DFT results

I₆LuSb [C2] / rVV10 / bulk modulus: 14 GPa
ordered Mg₀.₂Cd₀.₈Te₀.₄S₀.₆ [Cm] / LDA / mean electron mass: 0.09 electron masses